Simulation summary

formula  symmetry  functional  result
MgZrSe3  P21/m  r2SCAN+rVV10 shifted to the HSE06 gap  589 nm refractive index along an indicatrix axis inclined at 31° to a 3.13; index of refraction for b-polarized light (589 nm) 3.71; n at 589 nm along the indicatrix axis 42° from the crystallographic c axis 3.86
monoclinic Hf2CoSn2  C2/m  r²SCAN  calculated band gap including spin-orbit coupling 0.00 eV
monoclinic C2H4F2O6Pb2S2  C2/c  r2SCAN+rVV10  effective electron mass in the b direction 1.4 m_e; c-axis electron effective mass 1.6 m_e; effective electron mass along a* 30 m_e
monoclinic TlYBeF6  P2_1/m  r2SCAN shifted to the HSE06 gap + spin-orbit coupling  589 nm refractive index along an indicatrix axis inclined at 42° to a 1.64; n at 589 nm along the indicatrix axis 19° from the crystallographic c axis 1.65; index of refraction for b-polarized light (589 nm) 1.66